First-principles data

With r2SCAN, we obtain for tetragonal Au1 Mg1 Y2 (P4/mmm, No. 123) a density of states at the Fermi level with spin-orbit coupling of 0.78 per eV per atom.

Calculations on hexagonal Ga2 Ir3 Sr1 (P6/mmm, No. 191) with r2SCAN yield an incompressibility of 165 GPa.

Calculations on Na2MgCoF7 (Imma) with HSE06 yield a theoretical bandgap energy of 4.33 eV.

With r²SCAN+U, we obtain for monoclinic F6 K1 Np1 Rb2 (P21/c, No. 14) a magnetic moment of 0.40 μB per atom.

Calculations on cubic Mn23 Yb6 (Fm-3m, No. 225) with r2SCAN yield a magnetic moment of 1.07 μB per atom.

Calculations on monoclinic As4 Sn2 Sr3 (P21/c, No. 14) with r²SCAN+rVV10 yield an incompressibility of 44 GPa.

With r²SCAN+rVV10, we obtain for the 237Np Mössbauer spectrum of Rb2PaNp2Se6 (C2/m) an isomer shift (IS) at the Np site relative to NpAl2 of 22 mm/s.

Calculations on Sr3LaNb3O12 (R3) with r2SCAN yield an energy offset between the first and second valence bands of 0.03 eV.

Calculations on tetragonal Ag1 Au4 Mg2 Zn1 (P4/mmm, No. 123) with r2SCAN yield a R(450 nm) of 81 %, a R(550 nm) of 81 %, a R(633 nm) of 78 % and a R(650 nm) of 79 %.

With r2SCAN, we obtain for cubic Al2 Ni1 Ru1 (Fm-3m, No. 225) an average Bader charge of Ni of -1.21 e, an average Bader charge of Ru of -2.83 e and an average Bader charge of Al of 2.02 e.

Calculations on Sc5Mg2Hf (I4/mmm) with r2SCAN yield a bare intraband plasma frequency ħω_p of 2.61 eV, a minimum unscreened plasma energy over polarizations of 1.87 eV, a lowest plasmon frequency of 13.07 eV, a LSPR quality factor −ε′/ε″ (λ = 633 nm) of 0.14, a solar absorptance αs (opaque) of 40 % and a VLT (10 nm film) of 27 %.

Calculations on tetragonal Au1 La1 Ni1 Sn2 (P4/nmm, No. 129) with r2SCAN yield a real dielectric function ε1(633 nm) of 0.13 and a dielectric loss factor ε″ at 633 nm wavelength of 16.

With r²SCAN+U, we obtain for cubic Ba2 Ni1 O6 Ru1 (Fm-3m, No. 225) a Bader volume averaged over Ba sites of 20.6 Å^3, a Bader volume averaged over Ni sites of 8.6 Å^3, a Bader volume averaged over Ru sites of 9.2 Å^3 and a Bader volume averaged over O sites of 11.7 Å^3.

Calculations on RbPb2PuCl8 (Pmmm) with r²SCAN+rVV10 yield a cell volume per atom of 28.5 Å3/atom.

With r2SCAN, we obtain for tetragonal Cr1 Ga1 Ni6 (P4/mmm, No. 123) a Ga 4p electron count per atom (filled states) of 2.6 and a Ga 4p-band center vs. EF (occupied states) of -4.41 eV.

With r2SCAN, we obtain for antifluorite Be2B (Fm-3m) an incompressibility of 148 GPa. In the lab, Be2B (Fm-3m) shows a bulk modulus of 126 GPa (ceramic, ultrasonic velocity).

With r2SCAN, we obtain for orthorhombic As1 Cu1 Na2 (Cmcm, No. 63) an electron DOS mass mde of 0.49 m_0, a CB effective density of states at 300 K of 8.6e+18 per cm³, a splitting between the lowest and second-lowest conduction bands of 0.01 eV, a mh of 0.68 m_0, a hole DOS mass mdh of 0.96 m_0 and a hole effective density of states (Nv) at 300 K of 2.4e+19 per cm³.

With r²SCAN+rVV10 shifted to the HSE06 gap, we obtain for triclinic Cl14 K1 Zr1 (P1, No. 1) a 589 nm refractive index for polarization 33° off the c-axis of 1.65, an index of refraction at 589 nm along a principal axis tilted 20° from b of 1.84 and a refractive index at 589 nm in a direction 37° from the a axis of 2.29.

With r2SCAN, we obtain for orthorhombic Al5 Ba2 Zn1 (Cmcm, No. 63) a magnetic moment of 0.05 μB per atom.

With r2SCAN, we obtain for orthorhombic S1 Se1 Zr1 (Pmn21, No. 31) a r2SCAN band gap without spin-orbit coupling of 1.00 eV. Experiment gives S1 Se1 Zr1 (P-3m1) a band gap of 1.46 eV (single crystal, n-type, approximate).

With r²SCAN+rVV10, we obtain for C18H46Cl2N2O2Si2 (P-1) a hole effective mass mh* at 6° from the b* axis of 9.8 m_0 and an effective hole mass along a direction 6° from the a axis of 18 m_0.

With r²SCAN+rVV10, we obtain for tetragonal Cs1 Ir2 Sb2 (I4/mmm, No. 139) a Cs 5p electron count per atom (filled states) of 5.9, a Cs 5p-band center vs. EF (occupied states) of -10.15 eV, an Ir 5d electron count per atom (filled states) of 8.2, an Ir 5d-band center vs. EF (occupied states) of -3.17 eV, a Sb 5s electron count per atom (filled states) of 1.7 and a Sb 5s-band center vs. EF (occupied states) of -10.15 eV.

With r²SCAN+rVV10, we obtain for rhombohedral Ce1 Na1 Po2 (R-3m, No. 166) an electron DOS mass mde of 23 m_0, a CB effective density of states at 300 K of 2.8e+21 per cm³, a splitting between the lowest CB and the next like-spin CB of 0.00 eV, a hole DOS mass mdh of 29 m_0, a hole effective density of states (Nv) at 300 K of 3.9e+21 per cm³ and a splitting between the top valence band and the next same-spin band of 0.49 eV.

Calculations on hexagonal Ce1 Rb1 Se2 (P63/mmc, No. 194) with r²SCAN+rVV10 yield a theoretical bandgap energy of 0.99 eV.